First-principles data

DFT-PBE gives the AlSb(110) surface (6.5 Å film) (remark: doubtful: it includes the strain energy of another functional's geometry) a surface energy γ of 0.57 J/m².
DFT (r2SCAN) gives the orthorhombic MoW2(001) surface in Fmmm (13.4 Å film) (remark: doubtful: it includes the strain energy of another functional's geometry) a surface energy γ of 3.40 J/m².
DFT-PBE predicts that the orthorhombic As2Ga3N(100) surface in Imm2 (7.6 Å film) has a surface energy γ of 0.47 J/m².
DFT-PBE predicts that the orthorhombic AsGaNi2(100) surface in Pmn2_1 (5.1 Å film) (remark: doubtful: it includes the strain energy of another functional's geometry) has a surface energy γ of 1.26 J/m².
PET-OMAD-S (machine-learned potential) gives the (010) surface of MnP-type PdGe in Pnma (7.1 Å film) a surface energy γ of 1.28 J/m².
PET-OMat-S (machine-learned potential) gives the tetragonal FeMoNiPt(110) surface in P4mm (7.6 Å film) a surface energy γ of 2.30 J/m².
DFT-PBE gives the trigonal Cu2Pt(11-20) surface in P-3m1 (5.4 Å film) a surface energy γ of 1.70 J/m².
Experimentally, ZrO2 (amorphous) has a mean surface energy of 0.7 J/m² (surface enthalpy, derived from experimental data). DFT-PBE gives the (001) surface of anatase-type ZrO2 in I41/amd (13.5 Å film) a surface energy γ of 1.09 J/m².
PET-OMat-S+D3(BJ) (machine-learned potential) gives the orthorhombic HfO4Ti(100) surface in Pmma (3.9 Å film) a surface energy γ of 0.92 J/m².
DFT-PBEsol predicts that the C40 Si2V(0001) surface in P6_422 (10.5 Å film) has a surface energy γ of 2.40 J/m².
Stillinger-Weber (force field) gives the orthorhombic Cd3SSe2(010) surface in Imm2 (6.4 Å film) a surface energy γ of 0.80 J/m².
DFT (LDA) gives the (11-20) surface of TlInS2-III in P63/mmc (9.6 Å film) (remark: doubtful: it includes the strain energy of another functional's geometry) a surface energy γ of 0.61 J/m².
PET-OMAD-S (machine-learned potential) gives the hexagonal PbS(10-10) surface in P6_3mc (10.7 Å film) a surface energy γ of 0.36 J/m².
DFT-PBEsol gives the zinc-blende CdSe(110) surface (4.3 Å film) (remark: doubtful: it includes the strain energy of another functional's geometry) a surface energy γ of 0.28 J/m².
DFT-PBEsol gives the tetragonal Na3O4V(100) surface in I-42m (5.0 Å film) a surface energy γ of 0.69 J/m².
MACE-MPA-0 (machine-learned potential) predicts that the trigonal AlGa3N6Sc2(10-10) surface in P31m (4.9 Å film) has a surface energy γ of 1.45 J/m².
DFT (r2SCAN) predicts that the monoclinic GeSi3TiZr(100) surface in C2 (6.6 Å film) has a surface energy γ of 1.64 J/m².
DFT-PBE predicts that the (100) surface of PdAu in P4/nmm (4.3 Å film) has a surface energy γ of 1.28 J/m².
DFT-PBE predicts that the (100) surface of Ru2GeSi in P21 (14.3 Å film) (remark: doubtful: it includes the strain energy of another functional's geometry) has a surface energy γ of 1.71 J/m².
DFT-PBE gives the rock-salt OZn(110) surface in Fm-3m (9.2 Å film) a surface energy γ of 1.36 J/m².
PET-OMAD-S (machine-learned potential) predicts that the orthorhombic AuSn2(001) surface in Pbca (17.7 Å film) has a surface energy γ of 0.62 J/m².
PET-OMAD-S (machine-learned potential) gives the monoclinic BiBrCdO2(010) surface in P2_1/m (8.4 Å film) a surface energy γ of 0.45 J/m².
LDA (VWN) predicts that the monoclinic Au5Pt(100) surface in C2/m (21.2 Å film) (remark: doubtful: it includes the strain energy of another functional's geometry) has a surface energy γ of 1.30 J/m².
PET-OMAD-S (machine-learned potential) predicts that the trigonal CGeSiSn(11-20) surface in P3m1 (7.5 Å film) has a surface energy γ of 1.00 J/m².
DFT-PBE gives the orthorhombic Al4Ni3Pt(100) surface in Cmmm (14.6 Å film) (remark: doubtful: it includes the strain energy of another functional's geometry) a surface energy γ of 2.17 J/m².
When Ta (Im-3m) is measured, the mean surface energy is 2.5 J/m² (solid at melting point). DFT (r2SCAN) predicts that the alpha-Ta(110) surface (9.3 Å film) has a surface energy γ of 2.51 J/m².
DFT-PBEsol predicts that the (100) surface of SrBr2 in Pnma (5.8 Å film) (remark: doubtful: it includes the strain energy of another functional's geometry) has a surface energy γ of 0.15 J/m².
In experiments on O2Ti (rutile, P42/mnm), the mean surface energy is 2.2 J/m² (calorimetry). PET-OMAD-S (machine-learned potential) gives the trigonal O2Ti(10-11) surface in P3_121 (3.9 Å film) a surface energy γ of 0.54 J/m².
MACE-MPA-0 (machine-learned potential) gives the (010) surface of NiAsP in Pca21 (5.6 Å film) a surface energy γ of 0.61 J/m².
DFT-PBE predicts that the orthorhombic BCoFe(010) surface in Pbcm (5.0 Å film) has a surface energy γ of 3.09 J/m².
DFT-PBEsol gives the orthorhombic Al2As3Ga(001) surface in Immm (16.8 Å film) a surface energy γ of 0.88 J/m².
vdW-DF-cx predicts that the (001) surface of Pd3Ni in C2/c (4.4 Å film) (remark: doubtful: it includes the strain energy of another functional's geometry) has a surface energy γ of 1.97 J/m².